Simulation summary

formula	system	functional	remark	stable charge across the gap of monolayer MoS2 [e]
an O vacancy with added F near the interface of amorphous Al2O3 on monolayer MoS2	1.5 Å into the amorphous Al2O3 from interface 1	HSE06+D3(BJ)	one site in one model; shallow levels aren't counted	1
an O dangling bond (backed by one Si) with Cl in place of the O near the interface of amorphous SiO2 on monolayer MoS2	1.5 Å into the amorphous SiO2 from interface 1	r2SCAN+rVV10	one site in one model; shallow levels aren't counted	0.00
O dangling bond (backed by three Hf) with F in place of the O near the interface of amorphous HfO2 on monolayer MoS2	2.0 Å into the amorphous HfO2 from interface 1	HISS	one site in one model; shallow levels aren't counted	0.00